Formula  Case  Functional  Average distance from each atom to its closest neighbor [Å]  out-of-plane distance between the outermost atoms [Å]  Mean Ti-site bond distance (CN = 6) [Å]
TiSSe  sheet, on the lattice of SnSSe  PBEsol  2.483  2.892  2.538